[r2SCAN+rVV10] chlorinated monoclinic HfO2(-111), with 2.3 terminal Cl and 6.9 bridging Cl per nm², etch step *HfCl3 + HCl(g) → *HfCl3-Cl + H (on 1 O) (HCl splitting its H-Cl bond), in-plane supercell area: 1.31 nm2 (remark: includes the strain of a crowded layer): new Hf–Cl bond length in the product = 2.48 Å
[r2SCAN+rVV10] α-cristobalite SiO2(101) at a single-silanol coverage of 4.9 groups/nm², etch step (*O)2HfF2 + HCl(g) → (*O)HfClF2···*OH (HCl adding across the Hf-O back bond; once the site has reacted with 1 HF; Hf in place of the reacting Si atom; the site also has a dative bond to *OH), lateral cell size: 1.63 nm²: new Hf-Cl bond length in the product = 2.46 Å, new O-H bond length in the product = 0.99 Å